Simulation summary

ordered YSc0.5In0.5N2 (Cmmm, #65), -1.2% biaxial strain in the (001) plane
functional: PBEsol
E_strain: 4.651 meV/atom
mean in-plane stress σ∥ (positive = tensile): -4.786 GPa

Ge3Si (R3m), +2% biaxial strain in the (0001) plane, other dimensions held
functional: Tersoff (force field)
E_strain: 10.81 meV/atom
mean in-plane stress σ∥ (positive = tensile): 3.781 GPa